Computed values

Formula & Case & Method & Remark & Pt 4f7/2 binding energy (referenced to the Fermi level, calibrated to one measured line) [eV] & Pt 4f7/2 binding energy shift relative to the substrate peak [eV] \\
\hline
bare Pt(111) & surface Pt atom (bonded to H and 9 Pt; 0.1 Å above the adsorbate-free surface's top heavy atom) beside the adsorbed product of the step NH2* → NH* + H* (earlier: NH2 is adsorbed alone), coverage 0.94 per nm² & RPBE ΔSCF on r2SCAN+rVV10 geometries & the program warned about the relaxation's electronic state; the product may have lower forms & 71.53 & 0.47 \\